The reaction N-InMe(NH2)* + NH3 → N-In(NH2)2* + CH4 (co-reactant's ligand exchange; following N-H* + InMe3 → N-InMe2* + CH4 and then N-InMe2* + NH3 → N-InMe(NH2)* + CH4; the grafted In is bonded to one N and two NH2 of the surface) on NH2/NH-terminated β-Si3N4(0001) (6.0 and 6.0 nm⁻², respectively) (1.50 nm² supercell) was studied in r2SCAN+rVV10, where its H-C distance at the transition state (a bond that the reaction forms) equals 1.62 Å, its In-N distance at the transition state (a bond that the reaction forms) equals 2.31 Å, its N-H distance at the transition state (a bond that the reaction breaks) equals 1.15 Å, its In-C distance at the transition state (a bond that the reaction breaks) equals 2.96 Å and its lower bound on the transition state's imaginary frequency equals 510 cm-1.
The reaction Zn-O-H* + LaCp3 → Zn-O-La(C5H5)2* + CpH (next cycle's ligand exchange; following O-H* + ZnMe2 → O-ZnMe* + CH4 and then O-ZnMe* + H2O → O-Zn(OH)* + CH4; the grafted Zn is bonded to one O and one OH of the surface) on α-cristobalite SiO2(101) at a hydroxyl coverage of 4.9 nm⁻² (one OH per silanol Si) (1.63 nm² supercell) was studied in r2SCAN+rVV10 (remark: other bonds change too), where its H-C distance at the transition state (a bond that the reaction forms) equals 1.35 Å, its La-O distance at the transition state (a bond that the reaction forms) equals 2.90 Å, its O-H distance at the transition state (a bond that the reaction breaks) equals 1.28 Å, its La-C distance at the transition state (a bond that the reaction breaks, shortest of 5) equals 2.94 Å, its La-C distance at the transition state (a bond that the reaction breaks, longest of 5) equals 3.15 Å and its lower bound on the transition state's imaginary frequency equals 922 cm-1.
The reaction Et* + H* → C2H6 (ligand's removal by adsorbed hydrogen; following C2H6 → Et* + H*) on uncovered W(110) surface (1.13 nm² surface cell) was studied in r2SCAN+rVV10, where its H-C distance at the transition state (a bond that the reaction forms) equals 1.51 Å, its H-W distance at the transition state (a bond that the reaction breaks, shortest of 3) equals 2.16 Å, its H-W distance at the transition state (a bond that the reaction breaks, longest of 3) equals 4.30 Å, its C-W distance at the transition state (a bond that the reaction breaks, shortest of 4) equals 2.39 Å, its C-W distance at the transition state (a bond that the reaction breaks, longest of 4) equals 3.86 Å and its lower bound on the transition state's imaginary frequency equals 1089 cm-1.
Within r2SCAN+rVV10, the reaction Si-H* + AlMe3 → Si-AlMe2* + CH4 (ligand exchange on a hydrogen-ended surface) on 4H-SiC(0001), with one H on each top Si atom (0.98 nm² cell) (remark: on the hexagonally stacked one of this polytype's two terraces) is found to have a H-C distance at the transition state (a bond that the reaction forms) of 1.57 Å, a Al-Si distance at the transition state (a bond that the reaction forms) of 2.95 Å, a Si-H distance at the transition state (a bond that the reaction breaks) of 1.97 Å, a Al-C distance at the transition state (a bond that the reaction breaks) of 2.09 Å and a lower bound on the transition state's imaginary frequency of 1228 cm-1.
Within r2SCAN+rVV10, the reaction H2(g) + CH3* → H* + CH4(g) (exchange with a surface group; the molecule's H atom bonds to the surface group's C atom, and the rest of the molecule stays on the surface) at a surface Al atom on otherwise clean AlAs(110) (a neighbouring As bears H, 1.36 nm² cell) is found to have a H-C distance at the transition state (a bond that the reaction forms) of 1.47 Å, a H-H distance at the transition state (a bond that the reaction breaks) of 1.00 Å, a Al-C distance at the transition state (a bond that the reaction breaks) of 2.09 Å and a lower bound on the transition state's imaginary frequency of 1016 cm-1.
Within r2SCAN+rVV10, the reaction O-H* + (O)2GaEt* → (O)3Ga* + C2H6 (later ligand exchange; following O-H* + GaEt3 → O-GaEt2* + C2H6 and then O-H* + O-GaEt2* → (O)2GaEt* + C2H6; the grafted Ga is bonded to two O and one OH of the surface) on α-Al2O3(0001) bearing 15.3 bridging OH per nm² (hydroxylated) (1.37 nm² supercell) is found to have a H-C distance at the transition state (a bond that the reaction forms) of 1.41 Å, a O-H distance at the transition state (a bond that the reaction breaks) of 1.28 Å, a Ga-C distance at the transition state (a bond that the reaction breaks) of 2.19 Å and a lower bound on the transition state's imaginary frequency of 1385 cm-1.